First-principles data

PBEsol run on Mo3Sb (No. 223) finished: formation energy = 0.1 eV per atom
OFR2 run on Zr3Pt2LiZn3 (No. 189) (remark: doubtful: it includes the strain energy of another functional's geometry) finished: formation energy = -0.6 eV per atom